formula, system, functional, ΔE_sub [eV]
SrSi2-type barium disilicide, "Sc dopant on a Ba site (Sc_Ba), 1 in every 8 substituted", r2SCAN, 1.42